Calculated properties

NiTa2Se6 [C2/m] / HSE06+D3(BJ) / near-Fermi-level density of states (DOS, window half-width ≈ 0.2 eV) 0.146 states/eV per atom
Zn6S2Se3Te [P-4m2], neutral Zn vacancy (site 3 of 3), 24-atom cell / EV93 (remark: doubtful: the moment doesn't fit the electron count, so bands are partly filled on this k-mesh) / cell spin magnetic moment 0.724 μ_B / highest spin moment of any atom 0.263 μ_B
SnPtGe [F-43m, #216], (110) face, film 11.0 angstroms in thickness / DFT (PBEsol) (remark: doubtful) / near-Fermi-level density of states (DOS, window half-width ≈ 0.2 eV) 0.441 states/eV per atom
SrO3 [Aea2, #41], (100) face, film 11.7 angstroms in thickness / HSE12 (remark: doubtful: it includes the strain energy of another functional's geometry) / γ_surf 0.5 J m-2
Mo2CSi [P-6m2], neutral Si vacancy, 36-atom cell, from the pure elements / DFT (PBEsol) / formation energy 1.9 eV
InAl2PSb2 [P3m1, #156], (11-20) face, film 6.4 angstroms in thickness / DFT (r2SCAN) / γ_surf 0.5 J m-2
Ga2Se2Te [I4_1md, #109], Pt substituting for Ga, sublattice concentration 1/16 / DFT (r2SCAN) / energy of substitution 2.3 eV
wolframite-type InVO4 [P2/c], As substituting for O (2-fold site), 1 in 16 / WC (remark: doubtful: it includes the strain energy of another functional's geometry) / energy of substitution 4.7 eV
Pd2InSb [P2_1/c, #14], (001) face, film 15.4 angstroms in thickness / N12 / work function φ 4.0 eV
HfV2B6 [P6/mmm], (10-10) surface, 18.2 Å film / DFT (PBEsol) / work function φ 5.4 eV
Hf5N4 [I4/m, #87], (101) face, film 11.5 angstroms in thickness / DFT (r2SCAN) / γ_surf 2.4 J m-2
MgY3Zn4 [R-3m, #166], In substituting for Mg, sublattice concentration 1/4 / DFT (r2SCAN) / unit-cell edge length a 4.901 angstrom / cell parameter along the c axis 24.67 angstrom / average of the 14 shortest interatomic distances from the doping site 3.215 angstrom / ΔV_atom/V_atom 0.116 %
CaAl2Te4 [P4/nbm, #125] / DFT (PBEsol) / compression modulus 31 GPa
SnGe2Se2Te [P3m1, #156] / DFT (PBEsol) / calculated largest gap near E_F 0.224 eV / calculated gap between the highest occupied and lowest unoccupied levels 0.224 eV
TiSbTe [Immm] / HISS / near-Fermi-level density of states (DOS, window half-width ≈ 0.2 eV) 0.130 states/eV per atom
chalcopyrite MgSiP2 [I-42d], S substituting for P, 1 in 20 / r2SCAN+D3(BJ)-ATM (remark: doubtful: it includes the strain energy of another functional's geometry) / energy of substitution 0.3 eV
TaIrSi [Pnma, #62], (110) face, film 8.1 angstroms in thickness / hybrid DFT (HSE06) / near-Fermi-level density of states (DOS, window half-width ≈ 0.2 eV) 0.381 states/eV per atom
MoSSe [P3m1, #156], As substituting for Se (site 1 of 3), 8.33% As doping / TPSS (remark: doubtful: the moment doesn't fit the electron count, so bands are partly filled on this k-mesh) / cell spin magnetic moment 0.690 μ_B / highest spin moment of any atom 0.099 μ_B
Pd8ZnIn2 [C2/m, #12], (110) face, film 11.7 angstroms in thickness / WC (remark: doubtful: it includes the strain energy of another functional's geometry) / γ_surf 1.8 J m-2
LaPd4Ag2 [I4/mmm], In substituting for Ag, 1 in 8 / DFT (r2SCAN) / near-Fermi-level density of states (DOS, window half-width ≈ 0.4 eV) 0.356 states/eV per atom
In2Ga3P3S3 [Pm], neutral S vacancy (2-fold site), 33-atom cell / hybrid DFT (HSE06) / calculated largest gap near E_F 1.573 eV / calculated gap between the highest occupied and lowest unoccupied levels 1.573 eV
Nb2PdAl3 [P63/mmc], (10-10) surface, 9.0 Å film / DFT (r2SCAN) / avg. NN distance r_NN 2.601 angstrom / geometric slab thickness excluding atomic radii 7.766 angstrom / minimum interatomic distance 2.429 angstrom
BaSrTiMnSe6 [P3m1] / hybrid DFT (HSE06) (remark: doubtful: it includes the strain energy of another functional's geometry) / E_f -1.3 eV/atom
CaIn2Ge2 [P-3m1, #164], La substituting for Ca, sublattice concentration 1/6 / WC / near-Fermi-level density of states (DOS, window half-width ≈ 0.4 eV) 0.227 states/eV per atom